First-principles data

| Compound | Space group | Case | Theory | Result |
|---|---|---|---|---|
| AuCu7Sn8 intermetallic | P-3m1, No. 164 | neutral V_Cu (site 4 of 4), supercell of 48 atoms | optB88-vdW | DOS within ~0.4 eV of EF 0.354 states/eV per atom |
| L12 VPd3 | - | Mn_V, 1 out of 8 | PBEsol | DOS within ~0.4 eV of EF 0.914 states/eV per atom; spin polarization around the Fermi energy 64.76 %; total spin magnetic moment of the cell 11.38 μ_B; max. atomic spin moment ms 3.949 μ_B |